When polar orthorhombic ZrO2 (space group Pca2₁) ((111) thin film under -1% biaxial strain) is calculated with r²SCAN+rVV10, the mean Z* of Zr is 5.38 e and the mean Z* of O is -2.69 e.
We ran r²SCAN+rVV10 on Zr-doped Pca21 HfO2, 50% of cation sites, with (010)-layered dopants occupying adjacent cation planes in sequence (Hf16Zr16O64 supercell, zero stress) and found that its mean Z* of Zr is 5.31 e, its mean Z* of Hf is 5.27 e and its mean Z* of O is -2.65 e.
When ferroelectric orthorhombic (Pca2_1) ZrO2 with 1.56% uncompensated oxygen vacancies (per O site) (Zr32O63 supercell, zero stress) is calculated with r²SCAN+rVV10, the mean Z* of Zr is 5.34 e and the mean Z* of O is -2.71 e.
When Zr:HfO2 (monoclinic P21/c, 25% cation substitution, adjacent cation planes ⊥ polar-phase a axis filled in sequence) (Hf24Zr8O64 supercell, zero stress) is calculated with r²SCAN+rVV10, the mean Z* of Zr is 5.25 e, the mean Z* of Hf is 5.16 e and the mean Z* of O is -2.59 e.